Calculated properties

With r²SCAN, we obtain for Hf2FeIr2CoGa2 (P-4m2) (remark: doubtful) a calculated band gap of 0.00 eV.
Calculations on monoclinic titanium tritelluride (TiTe3) (P21/m) with HSE06+D3(BJ) yield a calculated band gap of 0.00 eV.
With HSE, we obtain for orthorhombic aluminium telluride (Al2Te3) (Imm2) a calculated band gap of 1.78 eV. Experimentally, Al2Te3 (phase not stated) has a band gap of 2.5 eV.
Calculations on orthorhombic Ru4Cu3Ag2 (Imm2) with LDA yield a calculated band gap of 0.00 eV.